a-HfO2 with an OH site density of 6.7 sites/nm², reaction [C4H10O3Si]H* + Hf(NMe2)4 → [C4H10O3Si]Hf(NMe2)3* + HNMe2 (Hf(NMe2)4 = tetrakis(dimethylamido)hafnium) at a full inhibitor layer of butyltrihydroxysilane (bound by Si(nBu)(OH)3 + OH* → SiC4H11O3* + H2O; 4.2 per nm²), lateral cell area 1.19 nm², under 10 Pa of gas; transition-state theory on HSE06-D3(BJ)//r2SCAN+rVV10 (remark: not checked against measurements; one patch of a glass that a learned potential made; the reference layer relaxed to a lower form; with estimated vibrations); Arrhenius activation energy of the reaction from the adsorbed state (250 °C) 0.37 eV; log10 of the rate constant of the reaction from the adsorbed state in s⁻¹ (250 °C) 5.8; log10 of the reverse rate constant in s⁻¹ (250 °C) 6.3; log10 of the reaction probability per collision (250 °C) -7.3
bare (10-10) face of ruthenium, reaction MoCl5 → MoCl4* + Cl* at a full inhibitor layer of aniline (bound by aniline → C6H6N* + ½ H2; 3.3 per nm²), lateral cell area 0.92 nm², under 10 Pa of gas; transition-state theory on optB88-vdW//r2SCAN+rVV10 (remark: not checked against measurements; each molecule is taken to wait as the bound ion; its electronic state is in doubt; r2SCAN+rVV10's magnetism here may be an artefact; the adsorbed precursor is ionized, so this holds only at about one per cell; the inhibitors move aside, over an unknown barrier; the product can fall back, so it assumes a further step that takes 1 s; with estimated vibrations); log10 of the net rate per site in s⁻¹, ignoring competing reactions (250 °C) -11.3; log10 of the net rate per site in s⁻¹, ignoring competing reactions (400 °C) -9.5; log10 of the net rate per site in s⁻¹, ignoring competing reactions (550 °C) -10.3